Computed values

## cubic ReO₃ in No. 221
r²SCAN + Boltzmann transport with electron-phonon scattering results
remark: this method missed its lab check on Hall coefficients for a constant mean free path
ordinary weak-field Hall coefficient at 295 K (negative if electron-like): -2.75 ×10⁻¹⁰ m³/C
phonon-limited Hall mobility at 295 K: 49 cm²/(V s)

## Sr₂Pd₃P₃ in No. 71, r²SCAN geometry, a < b < c setting
r²SCAN + Boltzmann transport with a constant mean free path results
remark: this method missed its lab check; a component's sign depends on the scattering that is assumed; so anisotropic that a polycrystal's value can lie far from the mean
ordinary weak-field Hall coefficient at 295 K (negative if electron-like) (field along a): 5.59 ×10⁻¹⁰ m³/C
ordinary weak-field Hall coefficient at 295 K (negative if electron-like) (field along b): 10.5 ×10⁻¹⁰ m³/C
ordinary weak-field Hall coefficient at 295 K (negative if electron-like) (field along c): 1.08 ×10⁻¹⁰ m³/C
ordinary weak-field Hall coefficient at 295 K (negative if electron-like) (averaged over directions): 5.73 ×10⁻¹⁰ m³/C

## SrRh₂Ge₂ in No. 139, relaxed using the r2SCAN functional
LAK + Boltzmann transport with a constant relaxation time results
remark: the same calculation in r2SCAN missed its lab check on Hall coefficients for a constant mean free path; the mean Hall coefficient's sign depends on the scattering that is assumed
ordinary weak-field Hall coefficient at 295 K (negative if electron-like) (field along a): 4.88 ×10⁻¹⁰ m³/C
ordinary weak-field Hall coefficient at 295 K (negative if electron-like) (field along c): -3.82 ×10⁻¹⁰ m³/C
ordinary weak-field Hall coefficient at 295 K (negative if electron-like) (averaged over directions): 1.98 ×10⁻¹⁰ m³/C

## PdBe₁₂ in No. 139, relaxed using the r2SCAN functional
HSE06 + Boltzmann transport with a constant relaxation time results
remark: the same calculation in r2SCAN missed its lab check on Hall coefficients for a constant mean free path; a component's sign depends on the scattering that is assumed
ordinary weak-field Hall coefficient at 295 K (negative if electron-like) (field along a): 7.31 ×10⁻¹⁰ m³/C
ordinary weak-field Hall coefficient at 295 K (negative if electron-like) (field along c): 4.28 ×10⁻¹⁰ m³/C
ordinary weak-field Hall coefficient at 295 K (negative if electron-like) (averaged over directions): 6.30 ×10⁻¹⁰ m³/C

## YCoSi2 in Cmcm, r2SCAN structure, axes c < a < b
r²SCAN+SOC + Boltzmann transport with a constant relaxation time results
remark: the same calculation in r2SCAN missed its lab check on Hall coefficients for a constant mean free path; so anisotropic that a polycrystal's value can lie far from the mean
ordinary weak-field Hall coefficient at 295 K (negative if electron-like) (field along a): 2.43 ×10⁻¹⁰ m³/C
ordinary weak-field Hall coefficient at 295 K (negative if electron-like) (field along b): 0.615 ×10⁻¹⁰ m³/C
ordinary weak-field Hall coefficient at 295 K (negative if electron-like) (field along c): 1.40 ×10⁻¹⁰ m³/C
ordinary weak-field Hall coefficient at 295 K (negative if electron-like) (averaged over directions): 1.48 ×10⁻¹⁰ m³/C

## PdBi in No. 14, r2SCAN-relaxed structure, a < c < b
r²SCAN + Boltzmann transport with a constant relaxation time results
remark: this method missed its lab check on Hall coefficients for a constant mean free path
ordinary weak-field Hall coefficient at 295 K (negative if electron-like) (averaged over directions): 0.890 ×10⁻¹⁰ m³/C

## TiBe₁₂ in No. 139, relaxed using the r2SCAN functional
LAK + Boltzmann transport with a constant mean free path results
remark: the same calculation in r2SCAN missed its lab check; so anisotropic that a polycrystal's value can lie far from the mean
ordinary weak-field Hall coefficient at 295 K (negative if electron-like) (field along a): 1.38 ×10⁻¹⁰ m³/C
ordinary weak-field Hall coefficient at 295 K (negative if electron-like) (field along c): 6.09 ×10⁻¹⁰ m³/C
ordinary weak-field Hall coefficient at 295 K (negative if electron-like) (averaged over directions): 2.95 ×10⁻¹⁰ m³/C

## HfMoGe in No. 62, relaxed using the r2SCAN functional, b the shortest axis and c the longest
HSE06 + Boltzmann transport with a constant mean free path results
remark: the same calculation in r2SCAN missed its lab check; a component's sign depends on the scattering that is assumed
ordinary weak-field Hall coefficient at 295 K (negative if electron-like) (field along a): 4.70 ×10⁻¹⁰ m³/C
ordinary weak-field Hall coefficient at 295 K (negative if electron-like) (field along b): -5.09 ×10⁻¹⁰ m³/C
ordinary weak-field Hall coefficient at 295 K (negative if electron-like) (field along c): 4.64 ×10⁻¹⁰ m³/C
ordinary weak-field Hall coefficient at 295 K (negative if electron-like) (averaged over directions): 1.42 ×10⁻¹⁰ m³/C

## SrPd₂Sb₂ in No. 129, relaxed using the r2SCAN functional
LAK + Boltzmann transport with a constant relaxation time results
remark: the same calculation in r2SCAN missed its lab check on Hall coefficients for a constant mean free path; so anisotropic that a polycrystal's value can lie far from the mean
ordinary weak-field Hall coefficient at 295 K (negative if electron-like) (field along a): 2.65 ×10⁻¹⁰ m³/C
ordinary weak-field Hall coefficient at 295 K (negative if electron-like) (field along c): -1.88 ×10⁻¹⁰ m³/C
ordinary weak-field Hall coefficient at 295 K (negative if electron-like) (averaged over directions): 1.14 ×10⁻¹⁰ m³/C

## RbAg₅Se₃ in No. 125, relaxed using the r2SCAN functional
r²SCAN + Boltzmann transport with a constant relaxation time results
remark: this method missed its lab check on Hall coefficients for a constant mean free path; its Fermi surface is small, so slight doping could change this greatly; a component's sign depends on the scattering that is assumed; so anisotropic that a polycrystal's value can lie far from the mean
ordinary weak-field Hall coefficient at 295 K (negative if electron-like) (field along a): -811 ×10⁻¹⁰ m³/C
ordinary weak-field Hall coefficient at 295 K (negative if electron-like) (field along c): -600 ×10⁻¹⁰ m³/C
ordinary weak-field Hall coefficient at 295 K (negative if electron-like) (averaged over directions): -741 ×10⁻¹⁰ m³/C

## NaIrO3 in Cmcm, r2SCAN structure, axes a < c < b
r²SCAN + Boltzmann transport with a constant relaxation time results
remark: this method missed its lab check on Hall coefficients for a constant mean free path; so anisotropic that a polycrystal's value can lie far from the mean; numerically unsure, as it hardly conducts in one direction
ordinary weak-field Hall coefficient at 295 K (negative if electron-like) (field along a): -4.23 ×10⁻¹⁰ m³/C
ordinary weak-field Hall coefficient at 295 K (negative if electron-like) (field along b): -1.54 ×10⁻¹⁰ m³/C
ordinary weak-field Hall coefficient at 295 K (negative if electron-like) (field along c): 0.591 ×10⁻¹⁰ m³/C
ordinary weak-field Hall coefficient at 295 K (negative if electron-like) (averaged over directions): -1.72 ×10⁻¹⁰ m³/C

## bcc Sr, relaxed using the r2SCAN functional
r²SCAN+SOC + Boltzmann transport with a constant mean free path results
remark: the same calculation in r2SCAN missed its lab check
ordinary weak-field Hall coefficient at 295 K (negative if electron-like): 0.783 ×10⁻¹⁰ m³/C

## LaCuAl₃ in No. 107, relaxed using the r2SCAN functional
PBEsol + Boltzmann transport with a constant relaxation time results
remark: the same calculation in r2SCAN missed its lab check on Hall coefficients for a constant mean free path
ordinary weak-field Hall coefficient at 295 K (negative if electron-like) (field along a): 1.53 ×10⁻¹⁰ m³/C
ordinary weak-field Hall coefficient at 295 K (negative if electron-like) (field along c): 0.611 ×10⁻¹⁰ m³/C
ordinary weak-field Hall coefficient at 295 K (negative if electron-like) (averaged over directions): 1.23 ×10⁻¹⁰ m³/C

## NiHg₄ in No. 229, relaxed using the r2SCAN functional
r²SCAN+SOC + Boltzmann transport with a constant relaxation time results
remark: the same calculation in r2SCAN missed its lab check on Hall coefficients for a constant mean free path
ordinary weak-field Hall coefficient at 295 K (negative if electron-like): 4.77 ×10⁻¹⁰ m³/C

## CaAuCd in Pnma, r2SCAN structure, axes b < a < c
LAK + Boltzmann transport with a constant mean free path results
remark: the same calculation in r2SCAN missed its lab check; a component's sign depends on the scattering that is assumed
ordinary weak-field Hall coefficient at 295 K (negative if electron-like) (field along a): 3.11 ×10⁻¹⁰ m³/C
ordinary weak-field Hall coefficient at 295 K (negative if electron-like) (field along b): -2.24 ×10⁻¹⁰ m³/C
ordinary weak-field Hall coefficient at 295 K (negative if electron-like) (field along c): 1.61 ×10⁻¹⁰ m³/C
ordinary weak-field Hall coefficient at 295 K (negative if electron-like) (averaged over directions): 0.828 ×10⁻¹⁰ m³/C

## BaRh₂P₂ in No. 139, relaxed using the r2SCAN functional
LAK + Boltzmann transport with a constant mean free path results
remark: the same calculation in r2SCAN missed its lab check; a component's sign depends on the scattering that is assumed
ordinary weak-field Hall coefficient at 295 K (negative if electron-like) (field along a): -1.72 ×10⁻¹⁰ m³/C
ordinary weak-field Hall coefficient at 295 K (negative if electron-like) (field along c): -0.982 ×10⁻¹⁰ m³/C
ordinary weak-field Hall coefficient at 295 K (negative if electron-like) (averaged over directions): -1.47 ×10⁻¹⁰ m³/C